Computed values

Crystal & Space group & experiment & Functional & E_form [eV per atom] \\
\hline
C3 Ir1 W4 & P-6m2 & - & r²SCAN & -0.17 \\
Cu1 Gd1 K1 O6 W1 & P2_1 & - & HSE06 & -2.24 \\
Bi2 La1 S6 Sb1 & P2_1/m & - & r2SCAN+rVV10 & -0.93 \\
As1 F10 N1 & P4/n & - & rev-vdW-DF2 & -1.35 \\
Hf1 P2 S6 & P4_2/m & - & r2SCAN+rVV10 & -0.77 \\
Ca23SnW7PoO48 & P-1 & - & r²SCAN & -2.94 \\
LiGaSe2 & P3m1 & - & r2SCAN+rVV10 & -0.93 \\
Ba3 Cl2 Ga5 K1 Se10 & P1 & - & r2SCAN+rVV10 & -1.49 \\
NiPtPb3 & Pnma & - & GGA-PBEsol & -0.03 \\
S40 Ta5 V16 & P2/m & - & r²SCAN & -1.12 \\
La11 Sc1 Si12 Zn12 & R32 & - & r²SCAN & -0.69 \\
Li1 O4 Re1 & P-1 & Li1 O4 Re1 (phase not stated): formation enthalpy = -1060.4 kJ/mol (298.15 K) & r²SCAN & -2.00 \\